Computed values

crystal; symmetry; functional; result
LiZn2; Cmcm; DFT (r2SCAN); volume 14 Å³/atom
ScBe4P4; P-3m1; phonons alone in r2SCAN, at 300 K; mean free path of electrons at 300 K in r2SCAN 10.5 nm